a-InGaZnO4 (low density, 4.75 g/cc), Zn atom (bonded to 4 O; 3.52 Å from the defect) at interstitial H (charge -1; as H on metal; nearest metals Ga at 1.6 Å, In at 2.2 Å, Zn at 3.5 Å, Zn at 3.8 Å and In at 4.0 Å)
functional: DFT-r2SCAN
remark: such values missed their lab check; a learned potential made the glass; usually not the lowest form at this charge
⁶⁷Zn quadrupolar coupling constant C_Q: 22.5 MHz
asymmetry parameter of the nuclear quadrupole interaction: 0.44